We ran harmonic transition-state theory on RPBE//rev-vdW-DF2 on the reaction Al(hfac)(CH3)2* → Al(hfac)(CH3)* + CH3* on Rh(111) (hfac: hexafluoroacetylacetonate) and found that its base-10 logarithm of the per-site reverse rate constant in s⁻¹ at 300 °C and unit coverages is 8.2 and its reactive sticking coefficient at 300 °C (log10) is -10.6.